First-principles data

| crystal | symmetry | case | theory | remark | result |
|---|---|---|---|---|---|
| In2GaAlSb4 | Cm | - | PBE | - | longitudinal sound speed in the polycrystalline material 3.759 km/s; transverse acoustic velocity v_T in polycrystalline form 2.128 km/s; θ_D from the mean sound velocity 219.3 K |
| Li2TaNbO6 | R3 | - | PET-OMat-S+D3(BJ) (machine-learned potential) | - | max. Γ phonon freq. (computed cell) 882.2 cm⁻¹; mixing enthalpy with respect to R3c LiNbO3 and R3c LiTaO3 2.594 meV/atom |
| monoclinic Zn3CdS3Se | Cm | - | PET-OMAD-S (machine-learned potential) | - | E_form -0.72 eV per atom |
| monoclinic Pb2ZrTiO6 | Pm | neutral titanium self-interstitial, 30-atom cell, μ_i = μ_i(pure element) | LAK | doubtful: it includes the strain energy of another functional's geometry | formation energy E_f 2.67 eV |
| hexagonal InGaSSe | P-6m2 | - | rVV10 | - | lattice constant a 3.890 Å; length of lattice vector c 16.30 Å |
| GePb2 | I-4m2 | - | r2SCAN | - | mean density of states in a window of roughly ±0.2 eV centred on E_F 0.286 states/eV per atom |
| orthorhombic CuSn4 | Ccce | - | PBE | doubtful: it includes the strain energy of another functional's geometry | E_form 0.04 eV per atom |
| hexagonal Sc2O2S | P63/mmc | titanium-for-scandium substitution, 1 out of 12 | PBE | doubtful | total magnetization of the cell 0.975 Bohr magnetons |
| rhombohedral LiNbO3 | R3c | neutral fluorine interstitial defect, 40-atom cell, μ_i = μ_i(pure element) | SevenNet-0 (machine-learned potential) | - | formation energy E_f 0.24 eV |
| orthorhombic ordered Ge0.125Si0.875 | Amm2 | arsenic-for-germanium substitution, 1 out of 4 | LDA | doubtful: it includes the strain energy of another functional's geometry | energy of substitution 0.23 eV |
| AlRhCo2 | Pmmm | - | PET-OMat-S (machine-learned potential) | - | V/N 12.4 A^3/atom |
| cubic LiCd(1 1 0) surface | Fd-3m | d_slab = 9.2 Å | PET-OMAD-S (machine-learned potential) | - | specific surface energy 0.73 J m⁻² |